Calculated properties

Crystal & Case & Functional & Remark & Shortest bond length Ge-Cl [Å] & Longest bond length Ge-Cl [Å] & Bond length Ge-Si (to the surface) [Å] & Height above the adsorbate-free surface's top heavy atom [Å] \\
\hline
Si(100)-(2×1), with one OH and one H on each dimer, and every OH on the same side of the row & Ge atom (in Cl3Ge; bonded to 3 Cl, and to Si of the surface) of reacted GeCl4 (split into Cl3Ge (on Si) and Cl (on Si)), coverage 0.85 per nm² & r2SCAN+rVV10 & the surface is metastable, as it has a lower form; includes a rearrangement of the slab; other products may be lower & 2.15 & 2.19 & 2.40 & 0.8 \\